Calculated properties

Compound, Symmetry, System, Theory, Remark, Principal ¹⁷O hyperfine value (smallest in size) [MHz], Principal ¹⁷O hyperfine value (middle in size) [MHz], Principal ¹⁷O hyperfine value (largest in size) [MHz], Core-polarization part of the isotropic ¹⁷O hyperfine coupling [MHz]
alpha-aluminum oxide, "R-3c, no. 167", "F_O–H_i complex, charge +1, spin 1/2, about C1 symmetry, nucleus: O with 4 Al at 1.86 to 1.99 Å and 1 H at 1.99 Å, 1.99 Å from the atom with the most spin", HSE06, this charge is never the stable one, -39.8, -39.8, -78.0, 9.63